tetragonal Lu3Ag2Zn2 (I4/mmm), (107) face
functional: r²SCAN
work function φ: 3.79 eV

trigonal Pd9B (P-31m)
functional: r²SCAN
remark: the magnetic order is undecided
magnetization M: 0.07 μB per atom

tetragonal CaOs2Ge2 (I4/mmm)
functional: GGA-PBEsol
magnetization M: 0.00 μB per atom

tetragonal Zn2SnSiAs4 (I-4)
functional: HSE
calculated band gap: 1.44 eV